Calculated properties

[revPBE] ferroelectric LiTaO3, started as R3c: structural energy difference relative to the C2/c form = -20.87 meV atom⁻¹
[DFT (LDA)] low quartz (SiO2): structural energy difference relative to the C2/c form = -15.17 meV atom⁻¹
[PBE+D3(BJ)] ilmenite-type MgGeO3 (space group R-3) (remark: doubtful: it includes the strain energy of another functional's geometry): structural energy difference relative to the C2/c form = -37.71 meV atom⁻¹
[DFT-r2SCAN] NaSi (space group Pm-3m) (remark: doubtful: it includes the strain energy of another functional's geometry): structural energy difference relative to the C2/c form = 541.8 meV atom⁻¹
[MACE-MPA-0+D3(BJ) (machine-learned potential)] Nb2O5 (space group P2_1/m): structural energy difference relative to the C2/c form = 53.81 meV atom⁻¹
[PET-OMat-S (machine-learned potential)] TiVO4 (space group Cmmm): structural energy difference relative to the C2/c form = -0.88 meV atom⁻¹
[PET-OMAD-S (machine-learned potential)] AgSe (space group Cccm): structural energy difference relative to the C2/c form = 41.54 meV atom⁻¹
[MACE-MPA-0 (machine-learned potential)] ferroelectric LiNbO3 (space group R3c): structural energy difference relative to the C2/c form = -32.02 meV atom⁻¹